Computed values

Formula & Symmetry & System & Functional & Density of states within about 0.2 eV of the Fermi level [states/eV per atom] & Spin polarisation near the Fermi level [%] & Largest spin moment on one atom [μB] \\
\hline
NbRuO4 & #65 & biaxially strained by +1.2% in the (001) plane & r2SCAN & 0.356 & -68.48 & 1.006 \\
ZrVS2Te2 & #187 & - & rVV10 & 0.898 & -30.62 & 0.691 \\